Simulation summary

## ScPtSn (F-43m)
DFT (PBEsol) results
mass density: 9.36 g cm⁻³
N(EF): 0.94 per eV per atom

## Ca₃MgTiN₄ (Pnna)
DFT (r2SCAN) results
mass density: 3.09 g cm⁻³
decomposition energy (negative if stable): 43 meV/atom
atomisation energy per atom: 4.81 eV per atom

## Li₇Ge₂VO₁₀ (Cm)
DFT (r2SCAN) results
mass density: 3.21 g cm⁻³
decomposition energy (negative if stable): 14 meV/atom
atomisation energy per atom: 4.88 eV per atom

## PdTeBr (P4₂/mmc)
r2SCAN+rVV10 results
mass density: 6.53 g cm⁻³
decomposition energy (negative if stable): -25 meV/atom
atomisation energy per atom: 3.25 eV per atom
N(EF): 0.29 per eV per atom